With r2SCAN meta-GGA, we obtain for Tl4P2O7 [C2/c] (no spin) a density of 7.49 g/cm^3 and a cohesive energy E_c of 4.48 eV atom⁻¹. As measured, Tl4P2O7 (monoclinic) has a density of 6.786 g/cm³ (293 K).
With rev-vdW-DF2, we obtain for tellurium disulfide (TeS2) [P-3] a formation energy per atom of 0.02 eV atom⁻¹.
With r2SCAN+rVV10, we obtain for Nb4Sn2C3 [P-3m1] a formation energy per atom of -0.50 eV atom⁻¹.
Calculations on Sn6In3Rh7 [P-31m] with r2SCAN meta-GGA yield a bulk modulus of 139 GPa.